r2SCAN run on KBeBO3 (C2/m) finished: electronic permittivity = 2.44
r2SCAN run on germanium diiodide (Pnma) finished: electronic permittivity = 7.51
r2SCAN run on CsBi2ClF6 (C2/m) finished: electronic permittivity = 3.15
r2SCAN run on LiAlO2 (P4/nmm) finished: electronic permittivity = 2.65, lowest optical vibration at Γ = 190 cm⁻¹, highest vibration at Γ, with the longitudinal shift = 978 cm⁻¹, total width of the hyperbolic ranges = 475 cm⁻¹
r2SCAN run on scandium vanadate (P-43m) finished: electronic permittivity = 4.46, lowest optical vibration = 194 cm⁻¹, highest vibration at Γ, with the longitudinal shift = 997 cm⁻¹, width of negative permittivity between 770 and 1250 cm⁻¹ = 227 cm⁻¹
r2SCAN run on rocksalt-derived Mg2NbN3 (C2/m) finished: electronic permittivity = 8.35, lowest optical vibration at Γ = -82 cm⁻¹, highest vibration at Γ, with the longitudinal shift = 716 cm⁻¹
r2SCAN run on LaTiTaO6 (Cm) finished: electronic permittivity = 4.41
r2SCAN run on Pt2P3S (P-1) finished: electronic permittivity = 14.01, lowest optical vibration at Γ = 58 cm⁻¹, highest vibration at Γ, with the longitudinal shift = 502 cm⁻¹, polar coupling factor 1/ε∞ − 1/ε0 = 0.0062
r2SCAN run on Hg2As3Br (C2/c) finished: electronic permittivity = 11.72
r2SCAN run on scheelite-type holmium orthovanadate finished: electronic permittivity = 4.66, lowest optical vibration = 117 cm⁻¹, highest vibration at Γ, with the longitudinal shift = 920 cm⁻¹, width of negative permittivity between 770 and 1250 cm⁻¹ = 109 cm⁻¹
r2SCAN run on NaZn4AsTe3 (P63mc) finished: electronic permittivity = 8.43, lowest optical vibration at Γ = 36 cm⁻¹, highest vibration at Γ, with the longitudinal shift = 267 cm⁻¹
r2SCAN run on KCuThTe3 (Cmcm) finished: electronic permittivity = 6.86, lowest optical vibration at Γ = 28 cm⁻¹, highest vibration at Γ, with the longitudinal shift = 173 cm⁻¹
r2SCAN run on RuAs2O6 (P-31m) finished: electronic permittivity = 6.62, lowest optical vibration at Γ = 183 cm⁻¹, highest vibration at Γ, with the longitudinal shift = 748 cm⁻¹
r2SCAN run on MgZrN2 (R-3m) finished: electronic permittivity = 7.69, lowest optical vibration at Γ = 164 cm⁻¹, highest vibration at Γ, with the longitudinal shift = 676 cm⁻¹
r2SCAN run on Be2TiO4 (P2_12_12) finished: electronic permittivity = 4.51, lowest optical vibration at Γ = 175 cm⁻¹, highest vibration at Γ, with the longitudinal shift = 1061 cm⁻¹
r2SCAN run on CaPb2Cl6 (I4/mmm) finished: electronic permittivity = 3.86
r2SCAN run on MoTeO6 (R-3) finished: electronic permittivity = 6.40
r2SCAN run on Na2SrZnSb2 (Pmc2_1) finished: electronic permittivity = 10.50
r2SCAN run on MgIn2Se4 (R-3m) finished: electronic permittivity = 6.33
r2SCAN run on SnGeSe2 (Pmc2_1) finished: electronic permittivity = 14.24
r2SCAN run on Cd2Cl3 (C2/m) finished: electronic permittivity = 3.66
r2SCAN run on K2NaZn3P3 (P-62m) finished: electronic permittivity = 7.10, lowest optical vibration = 81 cm⁻¹, highest vibration at Γ, with the longitudinal shift = 382 cm⁻¹, frequency of Na in step with its own copies = 104 cm⁻¹
r2SCAN run on La2CdO2Se2 (P4_2/nmc) finished: electronic permittivity = 5.93, lowest optical vibration = 31 cm⁻¹, top vibration frequency = 536 cm⁻¹